DFT results

With PBE+D3(BJ), we obtain for a 2D slab of 1T-TaS2 (thickness of 4 layers) a mean distance to the closest neighbouring atom of 2.468 angstrom, an out-of-plane distance between the outermost atoms of 20.47 angstrom and an average interlayer spacing of 5.791 angstrom. With GGA-PBEsol, we obtain for a slab cut parallel to the (001) plane of RhCo2 (thickness ≈ 12 Å, indexed as {110} in the underlying cubic cell, Fe substituted for the outermost Co) a mean distance to the closest neighbouring atom of 2.486 angstrom, an out-of-plane distance between the outermost atoms of 10.06 angstrom and a nearest-neighbor distance between a substituted site and the rest of the film of 2.474 angstrom. Calculations on a (0 1 0)-oriented monoclinic Ge2SiN4 surface [P21/m] (6.1 Å thin film) with GGA-PBEsol yield a mean distance to the closest neighbouring atom of 1.737 angstrom, a slab thickness between the outermost nuclei of 5.127 angstrom and a shortest interatomic contact of 1.634 angstrom. Calculations on a (0 1 0)-oriented pyrite PdSe2 surface (9.4 Å thin film) with GGA-PBEsol yield a mean distance to the closest neighbouring atom of 2.452 angstrom, a slab thickness between the outermost nuclei of 7.715 angstrom and a shortest interatomic contact of 2.389 angstrom. Calculations on hexagonal GeO2 [P6322] with GGA-PBE (remark: doubtful) yield a mean distance to the closest neighbouring atom of 1.764 angstrom, a lattice parameter c of 9.347 angstrom and an average bond length from Ge to its 4 closest atoms of 1.771 angstrom. With GGA-PBEsol, we obtain for the (11-20) surface of CoAgCu2Al6 [P3m1] (4.1 Å film) a mean distance to the closest neighbouring atom of 2.445 angstrom, a slab thickness between the outermost nuclei of 2.524 angstrom and a shortest interatomic contact of 2.334 angstrom. With GGA-PBE, we obtain for the (10-11) surface of B6P [R-3m] (9.5 Å film) a mean distance to the closest neighbouring atom of 1.756 angstrom and a slab thickness between the outermost nuclei of 9.028 angstrom. With GGA-PBEsol, we obtain for a (1 0 0)-oriented tetragonal TaNbN surface [P4/nmm] (6.2 Å thin film) a mean distance to the closest neighbouring atom of 2.097 angstrom, a slab thickness between the outermost nuclei of 4.846 angstrom and a shortest interatomic contact of 2.016 angstrom. Calculations on the (010) surface of NaLaNi2O4 [Amm2] (7.3 Å film) with GGA-PBE yield a mean distance to the closest neighbouring atom of 1.968 angstrom, a slab thickness between the outermost nuclei of 5.754 angstrom and a shortest interatomic contact of 1.838 angstrom. Calculations on the (110) surface of Cs2PdF6 [Fm-3m] (12.6 Å film) with GGA-PBEsol yield a mean distance to the closest neighbouring atom of 2.175 angstrom, a slab thickness between the outermost nuclei of 11.99 angstrom and a shortest interatomic contact of 1.912 angstrom. Calculations on a (0 1 0)-oriented orthorhombic Ni2GeSi surface [Pmn21] (5.3 Å thin film) with GGA-PBE yield a mean distance to the closest neighbouring atom of 2.355 angstrom, a slab thickness between the outermost nuclei of 4.594 angstrom and a shortest interatomic contact of 2.295 angstrom. With GGA-PBE, we obtain for a (1 1 0)-oriented orthorhombic TiTaSi4 surface [F222] (6.3 Å thin film) a mean distance to the closest neighbouring atom of 2.458 angstrom, a slab thickness between the outermost nuclei of 5.639 angstrom and a shortest interatomic contact of 2.388 angstrom. Calculations on a (0 1 0)-oriented orthorhombic Sc2GaN3 surface [Immm] (6.7 Å thin film) with GGA-PBEsol yield a mean distance to the closest neighbouring atom of 2.162 angstrom, a slab thickness between the outermost nuclei of 4.428 angstrom and a shortest interatomic contact of 2.099 angstrom. With PBE+D3(BJ), we obtain for a sheet of TiSnSSe3 [Pm] (1 layer) a mean distance to the closest neighbouring atom of 2.540 angstrom, an out-of-plane distance between the outermost atoms of 3.180 angstrom, a lattice parameter a of 3.564 angstrom and a lattice parameter b of 6.520 angstrom. Calculations on a slab cut parallel to the (001) plane of Ag2Al3 (about 10 Å thick, orientation given in the ordered crystal's axes, with tin in place of the outermost aluminum) with GGA-PBE yield a mean distance to the closest neighbouring atom of 2.753 angstrom, an out-of-plane distance between the outermost atoms of 9.163 angstrom and a nearest-neighbor distance between a substituted site and the rest of the film of 2.920 angstrom. With GGA-PBEsol, we obtain for a (0001)-oriented beta-Sn3N4 surface [P63/m] (8.6 Å thin film) a mean distance to the closest neighbouring atom of 2.011 angstrom, a slab thickness between the outermost nuclei of 7.634 angstrom and a shortest interatomic contact of 1.955 angstrom.